DFT results

reaction Ru(Cp)* + H* → Ru* + CpH* on Ru(10-15)
functional: r2SCAN+rVV10//rev-vdW-DF2
remark: the same calculation in rev-vdW-DF2 missed its lab check; the saddle is only one stage's, and another may be higher; the barrier may be far too high, as the path may not begin at the reactant's lowest pose; DFT didn't follow the whole path
activation energy relative to the separately adsorbed reactants: 1.75 eV

reaction Mo((CH3)3CN)2(N(CH3)2)2* + O* → Mo((CH3)3CN)2(CH3NCH2)(N(CH3)2)* + OH* on Mo(110)
functional: optB88-vdW//rev-vdW-DF2
remark: the same calculation in rev-vdW-DF2 missed its lab check
activation energy relative to the separately adsorbed reactants: 1.53 eV